Compound & Space group & Case & Method & Density of states within about 0.4 eV of the Fermi energy [states/eV per atom] \\
\hline
Ti$_{2}$VCN$_{2}$ & No. 107 & B on the C site, sublattice concentration 1/5 & r2SCAN+rVV10 & 0.458 \\